Nb1 Se3 Te1 W1 [P3m1]
functional: BEEF-vdW
electronic density of states near the Fermi level (within about 0.2 eV): 0.604 states/eV per atom
arithmetic mean of the Voigt and Reuss shear moduli: 16.28 GPa
Young's modulus (Voigt–Reuss–Hill average): 40.14 GPa
elastic stiffness constant C11: 117.2 GPa
elastic stiffness constant C12: 37.77 GPa
elastic stiffness constant C13: 1.31 GPa

Al2 Co1 Ti1 [P4/mmm]
functional: mBEEF
electronic density of states near the Fermi level (within about 0.2 eV): 0.585 states/eV per atom
mean Fermi velocity ⟨v_F⟩: 3.959 10⁵ m/s
spin polarization near the Fermi level: -10.08 %
largest single-site spin moment (m_max): 1.614 μ_B